(110) Al1 Ca4 Zn1 surface (P4/mmm, no. 123), slab thickness = 13.0 Å by DFT (PBEsol) -> calculated E_g 0.00 eV
Zn3SeTe2 (Cc) by r²SCAN+D4 -> calculated E_g 1.75 eV
Ge2 Pt2 Zn1, (11-20)-oriented film, ~9 Å thick, indexed on the ordered crystal's axes by HSE06 hybrid DFT -> calculated E_g 0.00 eV
Al1 Ca1 Ga2 (Pnma, no. 62) by HSE06 hybrid DFT -> calculated E_g 0.00 eV
Ba2Pt6GeAs (R-3m), (11-20) surface, 13.4 Å film by DFT (PBEsol) -> calculated E_g 0.00 eV
Pd1 Ru3 Si3 Zr2 (Amm2, no. 38) by HSE06 hybrid DFT -> calculated E_g 0.00 eV
Ni1 Pd1, (11-20)-oriented film, ~8 Å thick, outermost Pd replaced by Fe by HSE06 hybrid DFT -> calculated E_g 0.00 eV
Ni1 Pt1 Y1 (P-62m, no. 189) by DFT (PBEsol) -> calculated E_g 0.00 eV